Calculated properties

Crystal; Space group; System; Method; Result
W2TiMoSe8; Pmm2; at a pressure of 1.5 GPa; r2SCAN+D3(BJ); "d_max from W to its first coordination shell 2.529 Å; ΔV/V -3.038 %"
Sr2H2ClBr; P4mm; -; PET-OMAD-S (machine-learned potential); "G_Hill 21.11 GPa; Young's modulus (Voigt–Reuss–Hill average) 53.25 GPa; stiffness matrix element C11 72.92 GPa; stiffness matrix element C12 22.84 GPa; stiffness matrix element C13 28.44 GPa; stiffness matrix element C33 40.59 GPa"
Mn3Co2Ni7; P2/m; (001) biaxial strain, ε = +1.6%; MACE-MPA-0 (machine-learned potential); "strain-induced change in total energy 6.576 meV/atom; average in-plane normal stress (+ tensile, − compressive) 5.645 GPa"
InAlAsP; Pmm2; -; PET-OMat-S (machine-learned potential); enthalpy of formation -0.4 eV/atom